Br_Al in RuAl(100) (Al-terminated, top-plane site)
functional: RPBE on rescaled rev-vdW-DF2 geometries
remark: the same calculation in rev-vdW-DF2 missed its lab check on pure metals; metastable, as the impurity lies over 1 eV lower away from the site
incorporation energy of Br in place of Al (Br supplied by gaseous HBr minus ½ H2, displaced atom going to crystalline Al): 2.30 eV
E_seg (vs. equivalent site 5.8 Å deep, negative when this site is preferred): -2.76 eV

gaseous SbCl2(NHMe)
functional: PBE0-D3(BJ)
total dipole moment: 3.16 D
energy of the highest occupied molecular orbital: -7.47 eV
calculated HOMO/LUMO gap, ΔE_H-L: 5.90 eV
ZPE: 147.8 kJ/mol
standard-state entropy at 298 K: 384 J/(mol K)
ω of the strongest IR band (harmonic): 445 cm-1

bare TiN(100), ordered monolayer of the phosphonic acid C6H7O3P (R-PO(OH)2 → RPO3H* + ½ H2, R = phenyl), 3.74 molecules per nm², 1 per cell
functional: optB88-vdW on rev-vdW-DF2 geometries
remark: not checked against measurements
average reaction energy per adsorbate (uncoated surface and gas as reference, negative = favourable): -3.71 eV

La10Si8O3 in P6/mmm, r2SCAN structure
functional: HSE06 + Boltzmann transport with a constant mean free path
remark: the same calculation in r2SCAN missed its lab check
ordinary Hall coefficient for B ∥ a and ω_cτ ≪ 1 at 295 K (R_H < 0 for electrons): 3.13 ×10⁻¹⁰ m³/C
R_H (ordinary, B → 0, B ∥ c, T = 295 K, negative if electron-like): -7.81 ×10⁻¹⁰ m³/C
directionally averaged low-field Hall coefficient R_0 at T = 295 K: -0.514 ×10⁻¹⁰ m³/C

clean W(110), surface W atom (bonded to 10 W, and to 2 C of the adsorbate; 0.1 Å above the adsorbate-free surface's top heavy atom; one of 2 alike) beside intact adsorbed PhSH, adsorbed at a surface density of 0.88 × 10¹⁴ per cm²
functional: RPBE ΔSCF on r²SCAN+rVV10 geometries
remark: its lab check passed, but had no case like this; at best metastable, as a reacted form is lower
tungsten 4f7/2 electron binding energy below the Fermi level after calibration against a single experimental peak: 31.23 eV
W 4f7/2 CLS relative to the substrate component: -0.17 eV

amorphous In-Ga-Zn-O (In:Ga:Zn = 2:2:1), O atom (bonded to 1 In and 2 Zn at 1.91 to 2.11 Å), quenched structure 3, no defects
functional: HSE06 on r²SCAN geometries
remark: such values missed their lab check; a learned potential made the glass
¹⁷O quadrupolar coupling constant C_Q: 5.10 MHz

amorphous ternary oxide containing indium and gallium in a mole ratio of 1 to 1, In atom (bonded to 6 O at 2.08 to 2.58 Å), quenched structure 2, no defects
functional: HSE06 on r²SCAN geometries
remark: such values missed their lab check, which had only other elements; a learned potential made the glass
¹¹⁵In nuclear quadrupole coupling constant (C_Q): 327 MHz

Si dangling bond (three C back-bonds) near the nitrided SiO2/4H-SiC(0001) and (000-1) interfaces, 0.7 Å into the 4H-SiC from interface 1, the Si face, (0001), of 4H-SiC against nitrided SiO2, total charge 0, reaction: Si• + HF → Si-F + H
functional: RPBE
remark: one path at one site in one model; not checked against measurements
E_TS relative to neutral DB + HF(g): 1.36 eV
reaction energy at infinite separation of reactants and products: -0.15 eV